Simulation summary

Ta3NbTi2C6 in Pm, +2.25% biaxial strain in the (001) plane / SevenNet-l3i5 (machine-learned potential) / energy relative to the unstrained cell 16.93 meV/atom / mean in-plane stress, positive in tension 10.77 GPa
SnSi7 in Pm, -1% biaxial strain in the (001) plane / PBEsol / energy relative to the unstrained cell 2.546 meV/atom / mean in-plane stress, positive in tension -1.910 GPa
TlCl in Cmcm, -0.5% biaxial strain in the (100) plane / PET-OMat-S (machine-learned potential) / energy relative to the unstrained cell 0.092 meV/atom / mean in-plane stress, positive in tension -0.093 GPa
Al4SbP3 in P-43m, #215, uniaxially strained by -1% along [001] / PBEsol / energy relative to the unstrained cell 0.506 meV/atom / uniaxial stress, positive in tension -0.728 GPa
MoW2NbSe8 in Imm2, #44, (010) in-plane biaxial strain of +1.5% / PBE+D3(BJ) / energy relative to the unstrained cell 5.684 meV/atom / mean in-plane stress, positive in tension 3.086 GPa
AlGaP2 in P-4m2, #115, uniaxially strained by +1.5% along [100] / SevenNet-0 (machine-learned potential) / energy relative to the unstrained cell 1.210 meV/atom / uniaxial stress, positive in tension 1.256 GPa
high quartz (silica), shear strain of +2.25% between the [1-100] and [11-20] directions / non-SCC DFTB (tight binding) / energy relative to the unstrained cell 1.144 meV/atom / shear stress 1.256 GPa
SnSi6C7 in R3m, +2.25% shear strain between [0001] and [1-100] / GFN1-xTB (tight binding) / energy relative to the unstrained cell 1.834 meV/atom / shear stress 2.266 GPa
rhombohedral antimony triiodide, (0001) in-plane biaxial strain of +1% / PBE+D3(BJ) / energy relative to the unstrained cell 0.703 meV/atom / mean in-plane stress, positive in tension 0.295 GPa
Hf2ZrSSe5 in P3m1, +1.5% biaxial strain in the (0001) plane / PBE+D3(BJ) / energy relative to the unstrained cell 4.557 meV/atom / mean in-plane stress, positive in tension 2.035 GPa
HgZnSeTe in R3m, #160, (10-10) in-plane biaxial strain of -3% / PET-MAD-S 1.6 (machine-learned potential) / energy relative to the unstrained cell 12.53 meV/atom / mean in-plane stress, positive in tension -2.296 GPa
wurtzite gallium arsenide in P63mc, #186, uniaxially strained by +2.4% along [0001] / PBEsol / energy relative to the unstrained cell 5.485 meV/atom / uniaxial stress, positive in tension 3.318 GPa
rock-salt titanium nitride in Fm-3m, #225, uniaxially strained by +0.5% along [111] / MEAM (force field) / energy relative to the unstrained cell 0.287 meV/atom / uniaxial stress, positive in tension 1.937 GPa
BiBaNa in P-62m, #189, (0001) in-plane biaxial strain of +2.25% / SevenNet-0 (machine-learned potential) / energy relative to the unstrained cell 4.010 meV/atom / mean in-plane stress, positive in tension 0.704 GPa
Ga5InPAs5 in Cm, #8, (010) in-plane biaxial strain of -1.5% / GFN1-xTB (tight binding) / energy relative to the unstrained cell 3.985 meV/atom / mean in-plane stress, positive in tension -1.794 GPa
InGaO3 in R-3, +1.6% biaxial strain in the (0001) plane / MACE-MPA-0 (machine-learned potential) / energy relative to the unstrained cell 6.223 meV/atom / mean in-plane stress, positive in tension 5.304 GPa